DFT results

Within r²SCAN+rVV10, a free-standing (111) film of 5 cation layers cut from polar orthorhombic (Pca21) Hf0.5Zr0.5O2 (polar axis c, Hf and Zr in alternate planes, with 4 HF taken up on each face per 45 Å² cell) (remark: not checked against measurements) is found to have a mean bond length of F bound to 1 cation (at the polarization's positive face) of 2.06 Å, a mean Bader charge of F bound to 1 cation (at the polarization's positive face) of -0.78 e, a mean cation–F bond length for 2-coordinate F on the positively polarized surface of 2.15 Å, a ⟨q_Bader⟩ of F_2c at the positive polar surface of -0.78 e, a mean cation–F bond length for 3-coordinate F on the positively polarized surface of 2.31 Å and a ⟨q_Bader⟩ of F_3c at the positive polar surface of -0.80 e.